| compound | space group | case | method | remark | top optical phonon [cm⁻¹] |
|---|---|---|---|---|---|
| ordered CGe0.5Si2.5 | Cm, No. 8 | - | PET-MAD-S 1.6 (machine-learned potential) | without LO-TO splitting | 706 |
| Sr2CaTi2O7 | I4mm | - | MACE-MPA-0 (machine-learned potential) | without LO-TO splitting | 701 |
| Cs2AuCuO4 | Amm2 | - | SevenNet-0 (machine-learned potential) | without LO-TO splitting | 597 |
| ordered Si0.25Ge0.75 | P-6m2, No. 187 | [1-100] axis strained uniaxially by +1% | MACE-MPA-0 (machine-learned potential) | without LO-TO splitting | 390 |
| dithallium selenide | P63/mmc, No. 194 | P = 0.5 GPa | PET-OMAD-S (machine-learned potential) | without LO-TO splitting | 98 |
| Ag1 Li1 S2 Zn1 | I-4m2, No. 119 | - | PBEsol | without LO-TO splitting | 462 |
| Ni1 P1 V1 | F-43m, No. 216 | - | SevenNet-l3i5 (machine-learned potential) | without LO-TO splitting | 349 |
| ordered ZnSe0.5Te0.5 | P3m1, No. 156 | - | Stillinger-Weber (force field) | without LO-TO splitting | 314 |
| C2 Hf1 Si1 | P3m1, No. 156 | - | MACE-MPA-0+D3(BJ) (machine-learned potential) | without LO-TO splitting | 739 |
| HfN | P63/mmc | +2.4% uniaxial strain along [0001] | PBE | without LO-TO splitting | 602 |
| 1T-stannic selenide | - | - | LDA | without LO-TO splitting | 242 |
| hexagonal Na3Sb | P63/mmc | -1.5% biaxial strain in the (0001) plane | r2SCAN | without LO-TO splitting | 208 |